First-principles data

LaRuFeSi2 (space group I-4m2); PET-OMat-S (machine-learned potential); energy of formation: -0.7 eV per atom
Pb2SBr2 (space group R-3m); RPA@r²SCAN; energy of formation: -0.9 eV per atom
CsRb3P2Br10 (space group #25), under an applied pressure of 1 GPa; DD-PBE0+SOC; calculated smallest direct gap: 4.269 eV
orthorhombic CsPbBr3 (space group Pnma), -2.4% uniaxial strain along [010], other dimensions held; DFT (PBEsol); median energy of the optical transitions: 5.758 eV; energy relative to the unstrained cell: 2.052 meV/atom; uniaxial stress, positive in tension: -0.699 GPa
Sr2NiO2Br2 (space group #139), treated as non-magnetic; OFR2; density of states within about 0.4 eV of the Fermi level: 0.552 states/eV per atom
copper germanium telluride (space group #9); HSE06 hybrid DFT (remark: doubtful: it includes the strain energy of another functional's geometry); energy of formation: -0.2 eV per atom [observed: Cu2GeTe3 (phase not stated): formation enthalpy = -92 kJ/mol (298 K, EMF)]
Mn3AlTe6 (space group Pm); SevenNet-0 (machine-learned potential); lowest optical phonon at the zone centre (negative if imaginary): 17.40 cm⁻¹
Sc3Ni4Zn2 (space group #12), using the Sc3Pd4Zn2 cell parameters; vdW-DF; density of states within about 0.2 eV of the Fermi level: 0.711 states/eV per atom